First-principles data

When V_Ga at the Ga core of the Lomer edge dislocation in GaAs (F4̄3m) (Burgers vector 1/2⟨110⟩, line along ⟨110⟩, glide plane (001), core structure: 5/7 ring, one defect per 16.0 Å of line) is calculated with HSE06 on r²SCAN geometries (remark: the same calculation in r2SCAN missed its lab check in Si; may be much too strong, as the cell's other dislocations add to the shear; includes the potential of a charged line, which depends on the cell; the crystal between the cell's cores is strongly sheared; a neighbour fills the vacancy at the core or in the bulk), the binding energy to the dislocation (positive if they attract, Fermi level 0.28 eV above the valence band) is 2.52 eV and the binding energy to the dislocation (positive if they attract, Fermi level 0.69 eV above the valence band) is 1.17 eV.
When substitutional Be on the Si site at the C core of the basal 90° Shockley partial dislocation in SiC (P6₃mc) (4H polytype, Burgers vector 1/3⟨1-100⟩, line along ⟨11-20⟩, glide plane (0001), core structure: glide set, with the double-period reconstruction, one defect per 12.3 Å of line) is calculated with r²SCAN (remark: this method missed its lab check in Si), the binding energy to the dislocation (positive if they attract, Fermi level at mid-gap, charge -1 at the core and -2 in the bulk) is 0.51 eV, the binding energy to the dislocation (positive if they attract, charge 0) is 1.67 eV, the binding energy to the dislocation (positive if they attract, charge -1) is 1.01 eV and the binding energy to the dislocation (positive if they attract, charge -2) is 0.17 eV.
When Pt on Si's site at the Frank partial of vacancy type in Si (Fd-3m) (Burgers vector 1/3⟨111⟩, line along ⟨110⟩, fault plane (111), core structure: 5/7 ring, with every atom fourfold, one defect per 15.4 Å of line) is calculated with HSE06 on r²SCAN geometries (remark: the same calculation in r2SCAN missed its lab check), the binding energy to the dislocation (positive if they attract, charge 0) is 1.68 eV and the binding energy to the dislocation (positive if they attract, charge -1) is 1.86 eV.
We ran r²SCAN on P-site Si at a perfect (undissociated) screw dislocation in InP (F4̄3m) (Burgers vector 1/2⟨110⟩, line along ⟨110⟩, core structure: glide set, reconstructed with a double period, one defect per 16.7 Å of line) (remark: this method missed its lab check in Si; the core shifts or is rebuilt, so it depends on the defects' spacing) and found that its binding energy to the dislocation (positive if they attract, Fermi level 0.25 eV above the valence band) is 1.23 eV and its binding energy to the dislocation (positive if they attract, Fermi level 0.93 eV above the valence band) is 0.65 eV.